DFT results

C₁₂H₁₆F₆O₆ (P2₁2₁2) / r2SCAN+rVV10 / formation energy per atom: -0.75 eV atom⁻¹
Cs2LiCmCl6 (Fm-3m) / r2SCAN+rVV10 / formation energy per atom: -2.47 eV atom⁻¹
C1 Ir1 La1 N1 (P4/nmm) / r2SCAN meta-GGA / formation energy per atom: -0.61 eV atom⁻¹
lanthanum nickel silver germanide (LaNiAgGe₂) (I-4m2) / r2SCAN meta-GGA / formation energy per atom: -0.52 eV atom⁻¹
ytterbium cobalt hydride (Yb₂CoH₅) (I4mm) / r2SCAN meta-GGA / formation energy per atom: -0.57 eV atom⁻¹
intermetallic NbW₅Mo₄ (P4/mmm) / r2SCAN meta-GGA / formation energy per atom: -0.02 eV atom⁻¹
rubidium palladium hydride (RbPdH₂) (Cmcm) / r2SCAN meta-GGA / formation energy per atom: -0.31 eV atom⁻¹
Na2ScInBr6 (R3) / r2SCAN+rVV10 / formation energy per atom: -1.61 eV atom⁻¹
magnesium rhodium palladium germanide (MgRhPdGe) (F-43m) / r2SCAN meta-GGA / formation energy per atom: -0.53 eV atom⁻¹
rubidium indium bromide (Rb₂InBr₃) (C2/c) / r2SCAN+rVV10 / formation energy per atom: -1.54 eV atom⁻¹
Bi1 F9 Xe1 (P-1) / r2SCAN+rVV10 / formation energy per atom: -1.43 eV atom⁻¹
BaAg2GaSn (P4/nmm) / r2SCAN meta-GGA / formation energy per atom: -0.35 eV atom⁻¹
intermetallic PdCu₅Zn₆ (Cmmm) / r2SCAN meta-GGA / formation energy per atom: -0.18 eV atom⁻¹
Ni8RhPt2 (C2/m) / r2SCAN meta-GGA / formation energy per atom: -0.05 eV atom⁻¹
C₄H₆N₄O₃S₂ (P-1) / r2SCAN+rVV10 / formation energy per atom: -0.32 eV atom⁻¹
La2NiCu (P21/m) / r2SCAN meta-GGA / formation energy per atom: -0.21 eV atom⁻¹
intermetallic YRu₂Ga₃ (Cmcm) / r2SCAN meta-GGA / formation energy per atom: -0.52 eV atom⁻¹
intermetallic ScCo₄Ga₃ (P4/mmm) / r2SCAN meta-GGA / formation energy per atom: -0.28 eV atom⁻¹
intermetallic Ca₂Ag₄ZnAl₃ (P-4m2) / r2SCAN meta-GGA / formation energy per atom: -0.22 eV atom⁻¹
palladium chromium telluride (Pd₃CrTe₈) (C2/m) / r2SCAN+rVV10 / formation energy per atom: -0.35 eV atom⁻¹
thallium magnesium bromide (TlMgBr₃) (Pnma) / r2SCAN+rVV10 / formation energy per atom: -1.42 eV atom⁻¹
intermetallic Ba₃Au₂Al₃ (Cmcm) / r2SCAN meta-GGA / formation energy per atom: -0.50 eV atom⁻¹
ordered Hf₀.₅Ti₀.₅Pd₂ (C2/m) / r2SCAN meta-GGA / formation energy per atom: -0.73 eV atom⁻¹
Ni2PdAs (Cmcm) / r2SCAN meta-GGA / formation energy per atom: -0.24 eV atom⁻¹
V12ZnGa3 (Pmmm) / r2SCAN meta-GGA / formation energy per atom: -0.17 eV atom⁻¹
cesium cadmium telluride (Cs₂Cd₃Te₄) (Ibam) / r2SCAN+rVV10 / formation energy per atom: -0.87 eV atom⁻¹
intermetallic Sc₃Pd₁₂In (P4/mmm) / r2SCAN meta-GGA / formation energy per atom: -0.77 eV atom⁻¹
iron manganese silicide (Fe₂MnSi) (P4/mmm) / r2SCAN meta-GGA / formation energy per atom: -0.22 eV atom⁻¹
cesium barium protactinium sulfide (CsBaPaS₄) (I4mm) / r2SCAN+rVV10 / formation energy per atom: -1.99 eV atom⁻¹
MgSbF5 (P21/c) / r2SCAN meta-GGA / formation energy per atom: -3.02 eV atom⁻¹
Ba6 F1 In2 O1 (Fm-3m) / r2SCAN+rVV10 / formation energy per atom: -1.48 eV atom⁻¹
vanadium zinc gallium nitride (V₄ZnGaN₂) (P-6m2) / r2SCAN meta-GGA / formation energy per atom: -0.81 eV atom⁻¹